Simulation summary

- CaFe2SnO6 (No. 15): DFT-r2SCAN largest atomic moment 3.54 μB, magnetisation 0.00 T, lead of parallel spins over the best other order -279 meV per magnetic atom